Calculated properties

r²SCAN+rVV10 gives the (311) AcRh surface [Fm3̄m, No. 225] a surface energy γ of 1.1 J/m².
r2SCAN gives As₂Fe₂Pb [Pm, No. 6] a maximum atomic magnetic moment μ_max of 2.92 μB, a net magnetization of 0.00 T and a magnetic energy difference ΔE = E_other − EFM (lowest-energy other order) of -163.8 meV per magnetic atom.